First-principles data

Formula; Symmetry; Method; Bi 6s electron count per atom (filled states); Bismuth 6s band centre (filled states only, Fermi level at zero) [eV]; Bi 6p electron count per atom (filled states); Bismuth 6p band centre (filled states only, Fermi level at zero) [eV]; Sc 3d electron count per atom (filled states); Scandium 3d band centre (filled states only, Fermi level at zero) [eV]
BiSc6Se3; P21/m, no. 11; DFT (r2SCAN); 1.6; -11.70; 3.9; -3.24; 2.0; -1.94